DFT results

thortveitite-type indium germanate, +2.4% shear, axes [100] and [010] by SCAN+rVV10 => energy difference ΔE with respect to the unstrained lattice 0.317 meV per atom, shearing stress (τ) 1.087 GPa
ordered PbSe₀.₅Te₀.₅ (space group Pmm2), uniaxial ε_[010] = +2.4%, ε_⊥ = 0 by GFN1-xTB (tight binding) => energy difference ΔE with respect to the unstrained lattice 12.10 meV per atom, stress along the uniaxial loading direction (positive for tension) 5.485 GPa
Li₄AgCl₅ (space group R3m), under uniaxial strain of -2% in the [1-100] direction by r²SCAN+D4 => energy difference ΔE with respect to the unstrained lattice 0.508 meV per atom, stress along the uniaxial loading direction (positive for tension) -0.368 GPa
Bi4O7 (space group P-1), +1.5% biaxial strain in the (100) plane by SevenNet-l3i5 (machine-learned potential) => energy difference ΔE with respect to the unstrained lattice 3.282 meV per atom, ⟨σ_∥⟩ (tension positive) 2.082 GPa
V₂SiO₅ (space group I4₁/amd), under uniaxial strain of -4.5% in the [001] direction by MACE-MPA-0 (machine-learned potential) => energy difference ΔE with respect to the unstrained lattice 11.50 meV per atom, stress along the uniaxial loading direction (positive for tension) -6.922 GPa
Al2Se5 (space group I4/m), +0.5% biaxial strain in the (001) plane by r²SCAN+D3(BJ)-ATM => energy difference ΔE with respect to the unstrained lattice 0.185 meV per atom, ⟨σ_∥⟩ (tension positive) 0.239 GPa
MgTa2O6 (space group P42/mnm), -0.8% uniaxial strain along [110] by rMS-RPBEl => energy difference ΔE with respect to the unstrained lattice 0.910 meV per atom, stress along the uniaxial loading direction (positive for tension) -2.774 GPa
fluorite-type CoSi2 (space group Fm-3m), +2% biaxial strain in the (111) plane by GFN1-xTB (tight binding) => energy difference ΔE with respect to the unstrained lattice 7.995 meV per atom, ⟨σ_∥⟩ (tension positive) 4.575 GPa
TiPt₂S₃Se₃ (space group Cm), (001) biaxial strain, ε = -1.5% by r²SCAN+D3(BJ) => energy difference ΔE with respect to the unstrained lattice 4.965 meV per atom, ⟨σ_∥⟩ (tension positive) -2.633 GPa
ordered In₁.₅Ga₀.₅NAs (space group Cm), (010) biaxial strain, ε = +1% by PET-MAD-S 1.6+D3(BJ) (machine-learned potential) => energy difference ΔE with respect to the unstrained lattice 2.187 meV per atom, ⟨σ_∥⟩ (tension positive) 1.738 GPa
BiSbSTe2 (space group Cm), +1% uniaxial strain along [010] by r²SCAN+D3(BJ) => energy difference ΔE with respect to the unstrained lattice 0.584 meV per atom, stress along the uniaxial loading direction (positive for tension) 0.610 GPa
ordered Mg₀.₅Zn₀.₅O (space group P4/mmm), under uniaxial strain of +3% in the [110] direction by r2SCAN meta-GGA => energy difference ΔE with respect to the unstrained lattice 4.705 meV per atom, stress along the uniaxial loading direction (positive for tension) 5.162 GPa
Na₂LiTaS₄ (space group P-42m), uniaxial ε_[100] = +2%, ε_⊥ = 0 by r2SCAN meta-GGA => energy difference ΔE with respect to the unstrained lattice 1.105 meV per atom, stress along the uniaxial loading direction (positive for tension) 0.480 GPa
BeZnS₂ (space group R3m), (0001) biaxial strain, ε = -1.6% by MACE-MPA-0 (machine-learned potential) => energy difference ΔE with respect to the unstrained lattice 4.651 meV per atom, ⟨σ_∥⟩ (tension positive) -2.760 GPa
HfSeTe (space group P3m1), +3% (0001) biaxial strain, out-of-plane dimension fixed by r²SCAN+rVV10 => energy difference ΔE with respect to the unstrained lattice 18.11 meV per atom, ⟨σ_∥⟩ (tension positive) 3.340 GPa
ordered Cd₀.₂₅Hg₀.₇₅Te (space group I-42m), +6.75% shear, axes [001] and [110] by DFT (PBEsol) => energy difference ΔE with respect to the unstrained lattice 9.969 meV per atom, shearing stress (τ) 1.384 GPa
Al₆PAs₅ (space group C222), (001) biaxial strain, ε = -1.5% by DFT (PBEsol) => energy difference ΔE with respect to the unstrained lattice 3.663 meV per atom, ⟨σ_∥⟩ (tension positive) -1.735 GPa
ordered Mg₀.₇₅Cd₀.₂₅Te₀.₂₅S₀.₇₅ (space group R3m), under uniaxial strain of -1% in the [11-20] direction by SCAN+rVV10 => energy difference ΔE with respect to the unstrained lattice 0.838 meV per atom, stress along the uniaxial loading direction (positive for tension) -0.455 GPa
BeHg2Zn2Se5 (space group I-4m2), +1.2% uniaxial strain along [100] by r2SCAN meta-GGA => energy difference ΔE with respect to the unstrained lattice 0.711 meV per atom, stress along the uniaxial loading direction (positive for tension) 0.787 GPa
Ra₂LaMoO₆ (space group Fm-3m), (001) biaxial strain, ε = -1.5% by PET-MAD-S 1.6 (machine-learned potential) => energy difference ΔE with respect to the unstrained lattice 10.38 meV per atom, ⟨σ_∥⟩ (tension positive) -4.369 GPa
ordered Ga₀.₅Al₀.₅N (space group Pmmn), +3% shear, axes [010] and [001] by OFR2 => energy difference ΔE with respect to the unstrained lattice 6.461 meV per atom, shearing stress (τ) 7.777 GPa
fcc iridium, uniaxial ε_[110] = +1.6%, ε_⊥ = 0 by GFN1-xTB (tight binding) => energy difference ΔE with respect to the unstrained lattice 5.109 meV per atom, stress along the uniaxial loading direction (positive for tension) 5.245 GPa
WInO₄ (space group Cmmm), (001) biaxial strain, ε = +3% by PET-MAD-S 1.6 (machine-learned potential) => energy difference ΔE with respect to the unstrained lattice 24.96 meV per atom, ⟨σ_∥⟩ (tension positive) 11.00 GPa
Ag₅Sn (space group R32), (10-10) biaxial strain, ε = +3.6% by PET-OMAD-S (machine-learned potential) => energy difference ΔE with respect to the unstrained lattice 16.93 meV per atom, ⟨σ_∥⟩ (tension positive) 4.375 GPa
stannite Cu2HgGeS4 (space group I-42m), -2.25% uniaxial strain along [110] by DFT-LDA => energy difference ΔE with respect to the unstrained lattice 2.870 meV per atom, stress along the uniaxial loading direction (positive for tension) -2.123 GPa
cesium hexafluoroaurate (space group R-3m), (0001) biaxial strain, ε = -1% by DFT (PBEsol) => energy difference ΔE with respect to the unstrained lattice 0.359 meV per atom, ⟨σ_∥⟩ (tension positive) -0.315 GPa
ordered Ga₀.₅Al₀.₅P (space group R-3m), +3% (0001) biaxial strain, out-of-plane dimension fixed by PET-OMAD-S (machine-learned potential) => energy difference ΔE with respect to the unstrained lattice 19.38 meV per atom, ⟨σ_∥⟩ (tension positive) 4.701 GPa
Mg4STe3 (space group Cm), +1% biaxial strain in the (001) plane by PBEsol+D3(BJ) => energy difference ΔE with respect to the unstrained lattice 0.747 meV per atom, ⟨σ_∥⟩ (tension positive) 0.417 GPa
In₂Ga₂BAs₅ (space group I-4m2), under uniaxial strain of +3% in the [110] direction by r2SCAN meta-GGA => energy difference ΔE with respect to the unstrained lattice 4.949 meV per atom, stress along the uniaxial loading direction (positive for tension) 2.359 GPa
TiSi₃C₄ (space group Amm2), (001) biaxial strain, ε = +2% by mBEEF => energy difference ΔE with respect to the unstrained lattice 9.381 meV per atom, ⟨σ_∥⟩ (tension positive) 6.878 GPa
Pb₂SnSe₂Te (space group P-3m1), (10-10) biaxial strain, ε = +1.5% by rev-vdW-DF2 => energy difference ΔE with respect to the unstrained lattice 3.196 meV per atom, ⟨σ_∥⟩ (tension positive) 1.063 GPa
chalcopyrite cadmium germanium arsenide (space group I-42d), +1.2% shear, axes [001] and [110] by PET-OMAD-S (machine-learned potential) => energy difference ΔE with respect to the unstrained lattice 0.395 meV per atom, shearing stress (τ) 0.413 GPa